First-principles data

Compound, Case, Theory, Remark, Initial-state chemical shift of the In 1s binding energy from its mean in the defect-free film [eV], Initial-state chemical shift of the In 1s XPS binding energy from the same atom's defect-free value [eV]
non-crystalline In-Zn oxide of metal composition In:Zn = 5:1, "In atom (bonded to 5 O; to 6 O without the defect; 2.63 Å from the defect) at an O vacancy (charge +2; the missing O was bonded to 3 In; nearest metals In at 2.5 Å, In at 2.6 Å, In at 2.6 Å, In at 3.4 Å and In at 3.4 Å)", DFT (r2SCAN), "not checked against measurements; a learned potential made the glass; without the cell's charged background, about 0.2 eV higher per unit of positive charge; with the core hole its sign may differ", 0.69, 0.43
amorphous In-Zn oxide (In:Zn = 2:1), "In atom (bonded to 4 O and 1 H; to 4 O without the defect; 1.95 Å from the defect) at an O vacancy holding one H (charge -1; as H on metal; the missing O was bonded to 3 In; nearest metals In at 1.7 Å, In at 1.9 Å, In at 2.2 Å, In at 3.3 Å and In at 3.7 Å)", DFT (r2SCAN), "not checked against measurements; a learned potential made the glass; it may ionize in a larger cell; metals trap two of the electrons, and in HSE06 such forms are almost never as stable as charge +1; without the cell's charged background, about 0.2 eV higher per unit of positive charge; with the core hole its sign may differ", 0.49, 0.08
"In-Ga-Zn oxide (amorphous, 3:1:1 metal atomic ratio)", "In atom (bonded to 5 O; 3.26 Å from the defect) at an O vacancy with one H 2.7 Å away (charge -1; as H on metal; the missing O was bonded to 2 In and 1 Ga; the metals nearest to the vacant site are In at 1.5 Å, Ga at 1.7 Å, In at 2.9 Å, Zn at 3.2 Å and In at 3.3 Å)", DFT (r2SCAN), "not checked against measurements; a learned potential made the glass; metals trap two of the electrons, and in HSE06 such forms are almost never as stable as charge +1; includes a lasting rearrangement of the glass; without the cell's charged background, about 0.2 eV higher per unit of positive charge; with the core hole its sign may differ", -0.01, -0.16
non-crystalline In-Ga oxide of metal composition In:Ga = 1:1, "In atom (bonded to 5 O; 3.52 Å from the defect) at an O vacancy holding one H (charge -1; as H on metal; the missing O was bonded to 4 In; nearest metals In at 2.0 Å, In at 2.1 Å, In at 2.3 Å, In at 2.4 Å and In at 3.8 Å)", DFT (r2SCAN), "not checked against measurements; a learned potential made the glass; it may ionize in a larger cell; metals trap two of the electrons, and in HSE06 such forms are almost never as stable as charge +1; without the cell's charged background, about 0.2 eV higher per unit of positive charge; with the core hole its sign may differ", 0.26, 0.02
amorphous InGaZnO4 of low density (5.53 g/cm³), "In atom (with a share of the trapped electrons; neighbours O at 2.11, 2.17, 2.21 and 2.54 Å; nearest metal Zn at 2.73 Å; 1.75 Å from the defect) at an O vacancy with one H 3.2 Å away (charge -1; as H on metal; the missing O was bonded to 3 In and 1 Ga; the metals nearest to the vacant site are Zn at 1.4 Å, In at 1.8 Å, In at 2.3 Å, Ga at 3.0 Å and Ga at 3.5 Å)", DFT (r2SCAN), "not checked against measurements; a learned potential made the glass; metals trap two of the electrons, and in HSE06 such forms are almost never as stable as charge +1; includes a lasting rearrangement of the glass; without the cell's charged background, about 0.2 eV higher per unit of positive charge; with the core hole its sign may differ", 0.30, 0.41
"In-Ga-Zn oxide (amorphous, 5:1:6 metal atomic ratio)", "In atom (bonded to 6 O; 3.68 Å from the defect) at an O vacancy holding two H (charge +2; as one H on metal and a hydroxyl; the missing O was bonded to 1 In and 2 Zn; nearest metals Zn at 1.9 Å, Zn at 2.0 Å, In at 2.2 Å, Zn at 2.7 Å and Zn at 3.1 Å)", DFT (r2SCAN), "not checked against measurements; a learned potential made the glass; without the cell's charged background, about 0.2 eV higher per unit of positive charge; with the core hole its sign may differ", -0.17, -0.05
non-crystalline In-Zn oxide of metal composition In:Zn = 1:2, "In atom (bonded to 5 O; 2.90 Å from the defect) at an O vacancy with one H 2.9 Å away (charge -1; as H on metal; the missing O was bonded to 1 In and 3 Zn; the metals nearest to the vacant site are Zn at 1.5 Å, Zn at 1.6 Å, Zn at 1.9 Å, In at 2.7 Å and In at 2.9 Å)", DFT (r2SCAN), "not checked against measurements; a learned potential made the glass; metals trap two of the electrons, and in HSE06 such forms are almost never as stable as charge +1; without the cell's charged background, about 0.2 eV higher per unit of positive charge; with the core hole its sign may differ", 0.26, -0.01
"In-Ga-Zn oxide (amorphous, 3:2:1 metal atomic ratio)", "In atom (bonded to 5 O; 3.88 Å from the defect) at an O vacancy holding one H (charge -1; as H on metal; the missing O was bonded to 2 In and 2 Ga; nearest metals Ga at 1.6 Å, In at 2.1 Å, Ga at 2.2 Å, In at 2.8 Å and Zn at 3.4 Å)", DFT (r2SCAN), "not checked against measurements; a learned potential made the glass; it may ionize in a larger cell; metals trap two of the electrons, and in HSE06 such forms are almost never as stable as charge +1; without the cell's charged background, about 0.2 eV higher per unit of positive charge; with the core hole its sign may differ", -0.24, -0.10